crystal, space group, system, functional, remark, result
a-Ga-Zn-O (cation ratio Ga:Zn = 1:2), -, "Zn atom (neighbours O at 1.95, 1.95, 1.97 and 2.02 Å; nearest metal Zn at 2.77 Å; 4.14 Å from the defect) at an O vacancy (charge +1; the missing O was bonded to 1 Ga and 2 Zn; nearest metals Ga at 1.7 Å, Zn at 1.9 Å, Zn at 2.3 Å, Ga at 3.0 Å and Ga at 3.5 Å)", HSE06 on r2SCAN geometries, a learned potential made the glass; this form is never the stable one in HSE06, N_s↑ − N_s↓ in the atom's PAW sphere 0.001 electrons; spin-up minus spin-down p occupancy of the atom's PAW sphere 0.000 electrons; d contribution to the atomic spin moment inside the PAW sphere 0.001 electrons
YZnGe, P63/mmc, r2SCAN structure, PBEsol + Boltzmann transport with a constant mean free path, not checked against measurements, "transverse Lorentz-force magnetoresistance Δρ/ρ (mean over three axes, B × MFP = 100 T nm) 1.5 %; transverse Lorentz-force magnetoresistance Δρ/ρ (mean over three axes, B × MFP = 1000 T nm) 43 %; longitudinal orbital magnetoresistance Δρ/ρ at Bℓ = 100 T nm, averaged over three axes 0.35 %; longitudinal orbital magnetoresistance Δρ/ρ at Bℓ = 1000 T nm, averaged over three axes 4.2 %"
"amorphous mixed oxide of indium, gallium and zinc in the atomic proportions 1:3:2", -, "Zn atom (bonded to 6 O; 2.73 Å from the defect) at interstitial H (charge +1; as a hydroxyl; nearest metals Zn at 2.4 Å, In at 2.4 Å, Zn at 2.5 Å, Zn at 2.7 Å and Zn at 2.7 Å)", LAK on r2SCAN geometries, such values missed their lab check; a learned potential made the glass, ⁶⁷Zn quadrupolar coupling constant C_Q 12.5 MHz
"Pca2₁ ZrO₂ with 3.12% Sr on cation sites, compensated by vacancies on 1.56% of O sites", -, "single-domain (001) epitaxial film at 0% in-plane biaxial strain, single Zr₃₁SrO₆₃ SQS, 1 ∥ long axis, 3 ∥ polarization defined relative to the fluorite phase", r2SCAN+rVV10, not checked against measurements, "substrate-clamped piezoelectric constant d33,f in the out-of-plane direction -4.47 pm/V"
"dried amorphous SiO2, with strained, exposed Si and 1.4 free OH per nm²", -, "MoCl5 adsorbed on a full inhibitor layer of (dimethylamino)trimethylsilane (bound by SiMe3(NMe2) → SiC3H9* + C2H6N*; 0.7 per nm²), 1.45 nm² cell", r2SCAN+rVV10, not checked against measurements; one patch of a glass that a learned potential made; the slab has a lower form, "energy of molecular adsorption, with negative values meaning bound -0.88 eV"
isolated slab with 4 metal-atom layers built from bulk ferroelectric Pca21 ZrO₂ in the (101) orientation, -, "polarization along c, 1 OH⁻ adsorbed on the positive surface and 1 H⁺ on the negative surface per 37 Å² cell", HSE06 on r2SCAN+rVV10 geometries, not checked against measurements; sensitive to the arrangement of H; the k-mesh can miss a band edge, "depth of the bulk conduction band minimum below the vacuum level of the positive polar face 1.56 eV; electron affinity (EA) based on the bulk conduction band edge, on the face with negative polarisation charge 1.74 eV"
"amorphous mixed oxide of indium, gallium and zinc in the atomic proportions 3:2:1", -, hydroxyl's H at interstitial H (charge -1; with two electrons trapped on metals), LAK on r2SCAN geometries, "such values missed their lab check, which had only other elements; a learned potential made the glass; some sites may ionize in a larger cell; some sites include a lasting rearrangement of the glass; most sites are probably less stable than at charge +1", mean magnitude of the ²H quadrupolar coupling constant C_Q over 8 sites 0.238 MHz; lowest absolute value of C_Q(²H) across 8 sites 0.133 MHz; largest ²H NMR quadrupolar coupling magnitude C_Q in a set of 8 sites 0.278 MHz; SD (1σ) of abs(C_Q) for ²H over 8 sites 0.051 MHz
adsorbate-free Ru(0001), -, "band of the N-H stretch of NH bonded to C and Ru (one mode per cell) at the reacting site after the step aniline → NHPh* + H* (aniline dissociates at a bond to H), A_cell = 1.0 nm²", r2SCAN+rVV10, the product may have lower forms, mean internuclear distance r of the bonds taking part in the stretch 1.022 angstrom; Cartesian interatomic force constant along the bond 38.4 eV/Å²